First-principles data

r²SCAN molecular dynamics gives the recoil ejection of Br from the surface of Br/Cu(111) at a coverage of 4.6 atoms/nm² (individual trajectory of bromine recoiling perpendicularly outward from 0.01 Å below the slab's highest atom, initial kinetic energy 3.613 eV, 3 Br–Cu bonds to the surface, 0 K, 0.66 nm² cell) a magnetisation integrated within the Br's atomic spheres at t = 17.54 fs of 0.00 μ_B, a magnetisation integrated within the Br's atomic spheres at t = 38.74 fs of 0.00 μ_B, a magnetisation integrated within the Br's atomic spheres at t = 64.41 fs of 0.00 μ_B, a magnetisation integrated within the Br's atomic spheres at t = 90.59 fs of 0.00 μ_B and a magnetisation integrated within the Br's atomic spheres at t = 126.33 fs of 0.00 μ_B.

r²SCAN molecular dynamics predicts that the recoil ejection of Br from the surface of initially bare monoclinic HfO2(-111), then modified (O replaced by 2 Br: 3.1 per nm²) (kick along the outward normal to the Br atom, which has 1 Br-Hf bond to the surface and is outermost, 1.31 nm² cell at 0 K, one trajectory after a recoil of 4.961 eV) (remark: the fragment may still share charge with the slab where its flight was stopped) has a magnetisation integrated within the Br's atomic spheres at t = 15.94 fs of 0.00 μ_B, a magnetisation integrated within the Br's atomic spheres at t = 33.5 fs of 0.00 μ_B, a magnetisation integrated within the Br's atomic spheres at t = 51.5 fs of 0.00 μ_B, a magnetisation integrated within the Br's atomic spheres at t = 72.5 fs of 0.00 μ_B and a magnetisation integrated within the Br's atomic spheres at t = 93.49 fs of 0.00 μ_B.